DFT results

Crystal & Case & Functional & Remark & Harmonic vibrational frequency [1/cm] \\
\hline
α-cristobalite SiO2(101) surface with 4.9 single silanol groups per nm² & band of the bend of OH bonded to Si (one mode per cell) at the reacting site after the step O-H* + Ir(EtCp)(cod) → O-Ir(cod)* + EtCpH (cod = 1,5-cyclooctadiene), 1.6 nm² supercell & DFT-PBEsol & such values missed their lab check in r2SCAN+rVV10; another conformer than in r2SCAN+rVV10; the product may have lower forms & 1070 \\